Simulation summary

With HSE06, we obtain for the monoclinic TlSbF₆ (100) surface (space group C2/m) (15.3 Å thin film) an electron affinity (EA) of 3.87 eV. With r2SCAN, we obtain for tetragonal CaPdAuAg (space group I4̄m2) a N(E) within ~0.2 eV of E_F of 0.249 states/eV per atom and an avg. Fermi velocity v_F of 9.181 10⁵ m/s. With PBEsol, we obtain for the tetragonal Hf₅Ru₄Co (101) surface (space group P4/mmm) (9.4 Å thin film) a surface energy σ of 2.87 J m-2. With HSE06, we obtain for tetragonal CdZnSi₂As₄ (space group I4̄) a V/N of 22.8 Å³/atom. Calculations on monoclinic SbAsP₆ (space group Pm) with BEEF-vdW yield a N(E) within ~0.4 eV of E_F of 0.195 states/eV per atom. Calculations on an Ag substitutional on Ti in geikielite (MgTiO₃) (1-in-8 replacement) with HSE06 yield a calculated largest energy gap near the Fermi level of 2.450 eV, a calculated ε(lowest unoccupied) − ε(highest occupied) of 0.964 eV, a total spin moment m_s of the cell of 1 μB and a maximum local spin moment of 0.292 μB. Experimentally, undoped MgTiO3 (R-3) has a band gap of 3.7 eV (298 K). With HSE06, we obtain for the tetragonal ScSnTe (100) surface (space group P4/nmm) (10.1 Å thin film) a N(E) within ~0.2 eV of E_F of 0.443 states/eV per atom. With r2SCAN, we obtain for N substituting for S (site 3 of 3) in CdZn3S3Te (space group Cm) (1 in 12) an energy of substitution of 2.88 eV. With HSE06, we obtain for the triclinic KHSe₃ (100) surface (space group P1̄) (18.9 Å thin film) a calculated E_gap of 1.76 eV. Calculations on Sn6Ge14As (space group Cm) (close pair) with PBEsol (remark: doubtful) yield a pairwise interaction energy ΔE_int (positive = repulsive) of 0.184 eV. With r2SCAN, we obtain for the trigonal Mg₂Cd₂S₃Te (112̄0) surface (space group P3m1) (10.5 Å thin film) an IP of 5.51 eV. With HSE06, we obtain for the (110) surface of Ba2IrO6 (space group Fm-3m) (8.6 Å film) a N(E) within ~0.2 eV of E_F of 0.504 states/eV per atom.